Simulation summary

compound, system, theory, remark, result
a-InGaZnO4 (6.9 OH/nm²), "band of the rock of CH3 bonded to C (mixed with the C-C stretch of CH3 bonded to C; the 3rd highest in wavenumber of 3 such; 2 modes per cell) at the reacting site before the step O-H* + O-SiH2(NHtBu)* → (O)2SiH2* + tBuNH2 (earlier: SiH2(NHtBu)2 binds at O-H and loses NHtBu as tBuNH2), 1.2 nm² cell", GGA-PBEsol, "such values missed their lab check in r2SCAN+rVV10; one small patch, and a learned potential made the glass", intensity-weighted band center in the harmonic approximation 906 1/cm
otherwise H-covered Si(111), "band of the Si-B stretch of BH3 bonded to Si (one mode per cell) at the reacting site after the step B2H6(g) → BH3* + BH3(g) (at two neighbouring top atoms (bare Si and bare Si)), 1.2 nm² cell", rev-vdW-DF2, the product may have lower forms, harmonic frequency 521 1/cm
α-cristobalite SiO2(101) with a single-silanol density of 4.9 nm⁻², "band of the O-H stretch of weakly hydrogen-bonded OH bonded to Si (the 3rd highest in wavenumber of 3 such; one mode per cell) at the reacting site after the step Hf-O-H* + TiCl4 → Hf-O-TiCl3* + HCl (earlier: HfCl4 binds at O-H and loses Cl as HCl, then H2O replaces the grafted group's Cl with OH, releasing HCl (three times)), 1.6 nm² cell", r²SCAN+rVV10, such values missed their lab check in r2SCAN+rVV10; the product may have lower forms, harmonic frequency 3614 1/cm; harmonic frequency of the deuterated isotopologue (D replacing H) 2632 1/cm
bare monoclinic HfO2(-111), "band of the symmetric C-H stretch of CH3 bonded to Si (the higher in wavenumber of 2 such; one mode per cell) at the reacting site after the step SiMe2(NMe2)2 → SiMe2(NMe2)* + NMe2*, 1.3 nm² cell", r²SCAN+rVV10, such values missed their lab check in r2SCAN+rVV10; the product may have lower forms, harmonic frequency 3012 1/cm; Morse-estimated fundamental ν_01 2885 1/cm; harmonic frequency of the deuterated isotopologue (D replacing H) 2165 1/cm
bare Ru(0001), "band of the bend of CH bonded to two C and two Ru (mixed with the bend of CH bonded to two C and Ru; the higher in wavenumber of 2 such; one mode per cell) at the reacting site after the step RuCp2 → Ru(C5H5)* + C5H5*, 1.0 nm² cell", r²SCAN+rVV10, such values missed their lab check in r2SCAN+rVV10; the product may have lower forms, harmonic frequency 893 1/cm
Ir(111) (clean), "band of the C-H stretch of CH bonded to two C and Co (5 modes per cell) at the reacting site after the step CoCp(CO)2 → Co(C5H5)(CO)* + CO*, 1.0 nm² cell", rev-vdW-DF2, such values missed their lab check in r2SCAN+rVV10; the product may have lower forms, intensity-weighted band center in the harmonic approximation 3138 1/cm
bixbyite yttrium sesquioxide, "Ca incorporated on the Y sublattice paired with interstitial H, charge 0, C1 symmetry, local vibrational mode: the 3rd highest of 3, a bend or wag of H across its bond to O", RPBE at r²SCAN's lattice, -, harmonic vibrational frequency 756 1/cm
bare Mo(110), "band of the antisymmetric deformation of CH3 bonded to C (2 modes per cell) at the reacting site after the step Pt(MeCp)Me3 → Pt(MeCp)Me2* + Me*, 1.1 nm² cell", GGA-PBEsol, "such values missed their lab check in r2SCAN+rVV10; other bonds also changed, which the equation doesn't show; the product may have lower forms", intensity-weighted band center in the harmonic approximation 1396 1/cm